{"formula": "gaseous CrI", "case": "name: chromium monoiodide", "xc": "ωB97M-V//ωB97X-D3(BJ)", "remark": "a ground state's spin is unsure", "Cr 4s share of the extra electron's orbital in the relaxed anion [%]": 57, "I 5p share of the extra electron's orbital in the relaxed anion [%]": 13, "Cr 3d share of the extra electron's orbital in the relaxed anion [%]": 13, "share of the extra electron's orbital in the relaxed anion that lies outside the free atoms' occupied shells [%]": 15, "root-mean-square radius of the extra electron's orbital in the relaxed anion [Å]": 2.4}
{"formula": "gaseous CrCp", "case": "name: (cyclopentadienyl)chromium", "xc": "ωB97M-V//ωB97X-D3(BJ)", "Cr 4s share of the extra electron's orbital in the relaxed anion [%]": 77, "Cr 3d share of the extra electron's orbital in the relaxed anion [%]": 9, "share of the extra electron's orbital in the relaxed anion that lies outside the free atoms' occupied shells [%]": 10, "root-mean-square radius of the extra electron's orbital in the relaxed anion [Å]": 2.4}